crystal; symmetry; system; method; remark; specific surface energy [J m-2]
ZrNbC2; R-3m; (10-10) surface, 4.6 Å film; GGA-PBEsol; -; 4.0
CaWO4; I41/a; (001) surface, 11.5 Å film; PET-OMAD-S (machine-learned potential); -; 0.5
trigonal Ga₃AlIn₂N₆; P31m, No. 157; (10-10) surface, 9.9 Å thick film; GGA-PBEsol; -; 1.6
orthorhombic barium monosilicide (BaSi); Cmcm, No. 63; (100) surface, 4.9 Å thick film; r2SCAN+SOC; doubtful: it includes the strain energy of another functional's geometry; 0.7